Simulation summary

scalar-relativistic r2SCAN gives the beryllium–lead neutral-atom pair in isolation (zero of energy at infinitely separated atoms, lowest electronic state obtained) (remark: not checked against measurements) an interatomic potential energy U(r) at r = 0.45 Å of 757.7 eV, an interatomic potential energy U(r) at r = 0.5 Å of 565.4 eV, an interatomic potential energy U(r) at r = 0.6 Å of 335.2 eV and an interatomic potential energy U(r) at r = 0.7 Å of 203.2 eV.
ωB97X-D3(BJ) predicts that gaseous AlH(iBu)⁻ (singlet, anion of: hydrido(isobutyl)aluminium) has a distance from central Al to ligand H of 1.698 Å, a distance from central Al to ligand C of 2.053 Å and an angle C-Al-H of 95 deg.
ωB97X-D3(BJ) predicts that the [HF···Si(NH2)(OSiH3)3]‡ transition state on the gas-phase pathway to NH3 + SiF(OSiH3)3 (singlet path; second reactant: a molecular model of an amino group on oxide; surface modeled: silicon oxynitride) has a d(Si–F) of the forming bond of 2.37 Å and a Mayer bond order of the incipient Si···F bond of 0.25.
PBE0-D3(BJ) predicts that the gas-phase reaction In(SiCl3)Cl2 → InCl2 + SiCl3 has an interatomic distance from indium to the silicon atom of the leaving ligand in the reactant of 2.562 Å, a total Mayer-Wiberg bond order to the leaving ligand of 0.80, a relaxed bond force constant k_relaxed for the bond that dissociates of 127 N/m, a net charge on the dissociating ligand in the undissociated reactant from Bader analysis of -0.08 e and a non-ZPE-corrected dissociation energy to fragments in their unrelaxed geometries of 240 kJ/mol.
LAK on r2SCAN geometries predicts that a Ga atom (bonded to 4 O at 1.78 to 1.89 Å) in amorphous Ga-Zn mixed oxide with a molar Ga-to-Zn ratio of 1:1 (quenched, defect-free, sample ID 1) (remark: such values missed their lab check; a learned potential made the glass) has a NQCC C_Q for Ga-71 of -20.6 MHz.
LAK on r2SCAN geometries gives an O atom (neighbours In at 2.12 Å (which has 6 O), In at 2.13 Å (6 O), In at 2.14 Å (4 O); 2.59 Å from the defect) at interstitial H (charge -1; as H on metal; nearest metals In at 1.8 Å, Ga at 1.9 Å, In at 2.8 Å, In at 3.0 Å and In at 3.2 Å) in amorphous In-Ga-Zn oxide (In:Ga:Zn = 3:1:1) (remark: such values missed their lab check; a learned potential made the glass; usually not the lowest form at this charge) a ¹⁷O quadrupolar coupling constant C_Q of 4.38 MHz and a ηQ of 0.32.
HSE06-D3(BJ)//r2SCAN+rVV10 predicts that the reaction Mo(NtBu)2(NMe2)* + H2 → MoH(NtBu)2* + HNMe2 on amorphous Al2O3 with 7.2 OH per nm², carrying the product of O-H* + Mo(NtBu)2(NMe2)2 → O-Mo(NtBu)2(NMe2)* + HNMe2 (2.22 nm² cell) (remark: not checked against measurements; one patch of a glass that a learned potential made; the precursor's own reaction is doubtful; the slab has a lower form) has a ΔE‡ (from the adsorbed state) of 1.49 eV, a transition-state level, with the zero of energy at the separated reactants of 1.39 eV, an adsorbed-product state energy with respect to the isolated reactants of 0.01 eV, a ΔEr for non-interacting reactants going to non-interacting products of 1.18 eV and a desorption energy E_des of the gas-phase product of 1.17 eV.
optB88-vdW//rev-vdW-DF2 predicts that bond scission in CHCHCHC* to give CHCHC* and CH* on NiSi(010) with a mixed Ni–Si termination (axis convention b < a < c) (remark: the same calculation in rev-vdW-DF2 missed its lab check; the surface itself rearranges) has an Ea from the adsorbed reactant of 1.82 eV.